First-principles data

crystal  case  method  result
gaseous PdMe  name: methylpalladium  ωB97M-V without VV10//ωB97X-D3(BJ)  dipole moment 1.72 D
gaseous IrO2F2  name: difluorodioxoiridium  ωB97M-V without VV10//ωB97X-D3(BJ)  dipole moment 1.15 D
isolated Mn⁰–La⁰ atom pair  lowest electronic state found, positive if the La end is positive  scalar-relativistic r2SCAN  dipole moment (1.3 Å apart) 1.10 D; dipole moment (1.4 Å apart) 1.19 D; dipole moment (1.5 Å apart) 1.30 D; dipole moment (1.6 Å apart) 4.02 D; dipole moment (1.8 Å apart) 4.30 D; dipole moment (2 Å apart) 2.12 D
gaseous Cp  name: cyclopentadienyl radical  ωB97M-V without VV10//ωB97X-D3(BJ)  dipole moment 0.08 D
isolated Pb⁰–Bi⁰ atom pair  lowest electronic state found, positive if the Bi end is positive  scalar-relativistic r2SCAN  dipole moment (0.45 Å apart) 0.31 D; dipole moment (0.5 Å apart) 0.49 D; dipole moment (0.6 Å apart) 0.47 D; dipole moment (0.7 Å apart) 0.41 D; dipole moment (0.8 Å apart) 0.32 D; dipole moment (0.9 Å apart) -0.37 D
gaseous SiF(NMe2)  name: (dimethylamido)fluorosilicon  ωB97M-V without VV10//ωB97X-D3(BJ)  dipole moment 2.50 D
gaseous Co(acac)2  acac: acetylacetonato  PBE0-D3(BJ)  dipole moment 0.00 D; HOMO energy -6.49 eV; calculated HOMO-LUMO gap 5.32 eV; zero-point energy 593.3 kJ/mol; standard entropy at 298 K 562 J/(mol K); harmonic wavenumber of the strongest infrared band 1636 cm-1
gaseous GeF4(NH2Me)  -  PBE0-D3(BJ)  dipole moment 6.78 D; HOMO energy -10.00 eV; calculated HOMO-LUMO gap 8.93 eV; zero-point energy 205.9 kJ/mol; standard entropy at 298 K 393 J/(mol K); harmonic wavenumber of the strongest infrared band 718 cm-1
isolated Mg⁰–Cl⁰ atom pair  lowest electronic state found, positive if the Cl end is positive  scalar-relativistic r2SCAN  dipole moment (1.5 Å apart) -0.63 D; dipole moment (1.6 Å apart) -0.90 D; dipole moment (1.8 Å apart) -1.57 D; dipole moment (2 Å apart) -2.41 D
gaseous InMe2(OtBu)  -  PBE0-D3(BJ)  dipole moment 1.99 D; HOMO energy -6.96 eV; calculated HOMO-LUMO gap 6.18 eV; zero-point energy 514.4 kJ/mol; standard entropy at 298 K 480 J/(mol K); harmonic wavenumber of the strongest infrared band 1231 cm-1
gaseous Sn(CF3)  name: (trifluoromethyl)tin  ωB97M-V without VV10//ωB97X-D3(BJ)  dipole moment 3.06 D
gaseous SbH2Cl  -  PBE0-D3(BJ)  dipole moment 2.35 D; HOMO energy -7.71 eV; calculated HOMO-LUMO gap 5.91 eV; zero-point energy 38.0 kJ/mol; standard entropy at 298 K 279 J/(mol K); harmonic wavenumber of the strongest infrared band 1954 cm-1